Crystal & Symmetry & Case & Functional & Result \\
\hline
YCuSnS3 & Ama2, No. 40 & Mg substituting for Cu (Mg_Cu), site fraction 1/6 & DFT (r2SCAN) & lattice constant a 10.33 Å; lattice constant b 12.92 Å; lattice constant c 4.044 Å; mean distance from the doped site to its 4 nearest neighbours 2.418 Å; change in volume per atom 1.970 % \\
Cs3ClBr2 & P-3m1, No. 164 & - & DFT (r2SCAN) & electron effective mass 0.40 electron masses \\
BeCu2I4(101) surface & I-42m, No. 121 & 15.8 Å thick layer & hybrid DFT (HSE06) & electron affinity 2.36 eV \\
ScPtAgZn & - & slab cut parallel to the (110) plane, ~9 Å thick & BLYP & theoretical band gap 0.00 eV \\